DFT results

| Formula | System | Method | Remark | Result |
|---|---|---|---|---|
| bare W(110) slab | reaction [C2H5S]* + Hf(NMe2)4 → NMe2* + [C2H5S]Hf(NMe2)3 (Hf(NMe2)4 = tetrakis(dimethylamido)hafnium) at a full inhibitor layer of diethyl disulfide (bound by Et2S2 → 2 C2H5S*; 2.7 per nm²), 1.48 nm² cell | rev-vdW-DF2//r2SCAN+rVV10 | not checked against measurements | energy of the adsorbed products relative to the separated reactants 0.88 eV; reaction energy including product desorption, relative to the separated reactants 0.86 eV |
| clean TiN(100) surface | Mo(CO)6 adsorbed on a full inhibitor layer of HCOOH (bound by HCOOH → CHO2* + ½ H2; 5.6 per nm²), 1.78 nm² cell | r2SCAN+rVV10 | not checked against measurements; its electronic state is in doubt | molecular adsorption energy (negative if bound) -0.36 eV |
| a-HfO2 with an OH site density of 6.7 sites/nm² | reaction Si(nPr)Cl3 → Si(nPr)Cl2* + Cl* (Si(nPr)Cl3 = trichloro(propyl)silane), 1.19 nm² cell, gas at 10 Pa | transition-state theory on ωB97M-V//r2SCAN+rVV10 | r2SCAN+rVV10 missed its lab check on sticking probabilities; a lower path may exist; includes a rearrangement of the surface; one patch of a glass that a learned potential made; other bonds change too; with estimated vibrations | log10 of the rate constant from the adsorbed state in s⁻¹ at 250 °C 7.6 |
| bare Ru(0001) | inhibitor layer of imidazole (bound by imidazole → C3H3N2* + ½ H2), 1.57 nm² cell | r2SCAN+rVV10 | this method missed its lab check on layers' densities and losses; this form may be reached only by further steps | saturation packing density, limited by available sites or by a loss of over 1.5 eV in energy gain relative to the first molecule 4.4 molecules per nm² |
| a-SiO2 with an OH site density of 4.1 sites/nm² | dicarbonyl(methylcyclopentadienyl)(nitrosyl)molybdenum adsorbed on a full inhibitor layer of acetic acid (bound by AcOH + OH* → C2H3O2* + H2O; 3.4 per nm²), 1.45 nm² cell, gas at 10 Pa | transition-state theory on r2SCAN+rVV10 | not checked against measurements; one patch of a glass that a learned potential made; the slab has a lower form; with estimated vibrations | log10 of the fractional coverage of physisorbed or chemisorbed intact molecules in equilibrium with the gas at 250 °C, not counting reactions -7.8 |
| bare Cu(100) slab | reaction HfCp(NMe2)3 → C11H22HfN3* + H* (by C-H scission; HfCp(NMe2)3 = (cyclopentadienyl)tris(dimethylamido)hafnium), 1.01 nm² cell, gas at 10 Pa | transition-state theory on r2SCAN+rVV10 | this method missed its lab check on sticking probabilities; assumes that the H is carried off; crowded by its periodic images; the adsorbed molecule has a nearly broken bond | log10(r_net / s⁻¹) per site at 150 °C, competing reactions neglected -2.8; log10(r_net / s⁻¹) per site at 250 °C, competing reactions neglected -0.3; log10(r_net / s⁻¹) per site at 350 °C, competing reactions neglected 1.1; log10(r_net / s⁻¹) per site at 450 °C, competing reactions neglected 0.5 |